With hybrid DFT (HSE06), we obtain for ordered Sn0.5Ge0.5O2 [Cmmm, No. 65] a calculated direct band gap of 3.05 eV and a calculated band gap including spin-orbit coupling of 3.05 eV.